Simulation summary

We ran HISS on an O vacancy near the interface of amorphous Al2O3 on amorphous InGaZn4O7 (0.1 Å into the amorphous Al2O3 from interface 1) (remark: one site in one model; a nearby site is lower; a lower state of another sort isn't counted; a lower structure may be missing; the same calculation in HSE06 missed its lab check) and found that its ε(+2/0) − E_VBM, a-InGaZn4O7 is 3.31 eV. When oxygen vacancy with 2 incorporated hydrogen atoms near the interface of amorphous HfO2 on amorphous InGaZn4O7 (at a depth of 0.6 Å in amorphous InGaZn4O7 from interface 1) is calculated with HISS (remark: one site in one model; a metastable level in HSE06; the same calculation in HSE06 missed its lab check), the ε(+1/0) − E_VBM, a-InGaZn4O7 is 2.36 eV.